Computed values

monoclinic Ag3Cu9Sn4 (space group Pm, No. 6) by GGA-PBE (remark: doubtful) -> electronic density of states near the Fermi level (within about 0.4 eV) 0.254 states/eV per atom
FeCo3S8 (space group R-3), +2% biaxial strain in the (0001) plane, other dimensions held by GGA-PBE -> electronic density of states near the Fermi level (within about 0.4 eV) 0.434 states/eV per atom, near-EF spin polarization 61.31 %, maximum spin magnetic moment on a single atom 0.895 μ_B, ⟨σ∥⟩ (tension positive) 5.473 GPa
monoclinic SnGeSi4 (space group Cm, No. 8), uniaxial strain ∥ [100]: +1.6% by GGA-PBE -> electronic density of states near the Fermi level (within about 0.4 eV) 0.044 states/eV per atom
CoNi3Sn8 (space group P4/mmm) by GGA-PBE -> electronic density of states near the Fermi level (within about 0.4 eV) 0.394 states/eV per atom